DFT results

r2SCAN (VASP) predicts that B_C at the (4,4) quadruple Shockley stacking fault (4SSF) on (0001) in hexagonal carborundum (space group P63mc) (4H structure, Zhdanov symbol written toward the silicon face, -1 charge state, energy zero at its cubic site in the bulk on the lower-energy side of the polar stacking fault) (remark: not checked against measurements; uncertain by about 0.01 eV from the potential step across the fault) has an E_site at d = 0.9 Å from the fault center (cation-face side, hexagonal layer) of 0.203 eV, a segregation energy E_seg (negative if favorable) in locally cubic stacking, 1.6 Å from the fault center on the anion-face side of 0.132 eV, a relative energy of the site with local cubic stacking 3.5 Å from the fault midplane on the cation-face side of 0.159 eV, a segregation energy E_seg (negative if favorable) in locally cubic stacking, 4.1 Å from the fault center on the anion-face side of 0.228 eV and a site energy at 14.2 Å from the fault center toward the anion face (hexagonal stacking) of 0.329 eV.
r2SCAN (VASP) predicts that Sb substituting for Ge at the (111) coherent twin boundary in cubic germanium (space group Fd-3m) (charge state 0, carrier included as in heavily doped material, relative to the bulk site) (remark: not checked against measurements) has a site energy ΔE in a hexagonal (ABA) stacking environment, 1.2 Å from the central plane of the planar defect of -0.057 eV, a relative energy of the site with local cubic stacking at a distance of 2.1 Å from the middle of the fault of -0.034 eV, a relative energy of the site with local cubic stacking at a distance of 4.5 Å from the middle of the fault of 0.002 eV and a relative energy of the site with local cubic stacking at a distance of 5.3 Å from the middle of the fault of 0.000 eV.
HSE06 on r2SCAN geometries (VASP) gives Cd on Ga's site at the antiphase boundary on (110) in GaAs (space group F-43m) (after sliding sideways from the ideal structure, charge -1, relative to its site in the bulk) (remark: not checked against measurements; the reference site may not be converged) an E_site at d = 0.9 Å from the fault center (neighbors: 1 Ga, 3 As) of 0.295 eV and an E_seg (3.0 Å from the fault midplane, coordinated by 4 As) of -0.114 eV.
HSE06 on r2SCAN geometries (VASP) gives As substituting for P at the (111) coherent twin boundary in cubic gallium monophosphide (space group F-43m) (rotational twin, 0 charge state, energy at its bulk site set to zero) (remark: not checked against measurements) an E_site at d = 1.2 Å from the fault center (cation-face side, hexagonal layer) of -0.008 eV and a segregation energy E_seg (negative if favorable) in locally cubic stacking, 2.0 Å from the fault center on the anion-face side of -0.001 eV.
r2SCAN (VASP) predicts that Sn_Si at the (111) extrinsic stacking fault in cubic elemental silicon (space group Fd-3m) (charge state 0, relative to its bulk site) (remark: not checked against measurements) has a relative energy of the site with local cubic stacking at a distance of 1.2 Å from the middle of the fault of -0.012 eV, a site energy ΔE in a hexagonal (ABA) stacking environment, 2.0 Å from the central plane of the planar defect of -0.053 eV, a site energy ΔE in a hexagonal (ABA) stacking environment, 4.3 Å from the central plane of the planar defect of -0.055 eV, a relative energy of the site with local cubic stacking at a distance of 5.1 Å from the middle of the fault of -0.015 eV and a relative energy of the site with local cubic stacking at a distance of 13.8 Å from the middle of the fault of -0.001 eV.
HSE06 on r2SCAN geometries (VASP) gives Fe_In at the ISF on the (111) plane in cubic indium monophosphide (space group F-43m) (charge state 0, relative to its bulk site) (remark: not checked against measurements) an E_site at d = 0.4 Å from the fault center (cation-face side, hexagonal layer) of -0.006 eV and a site energy at 3.0 Å from the fault center toward the anion face (hexagonal stacking) of -0.008 eV.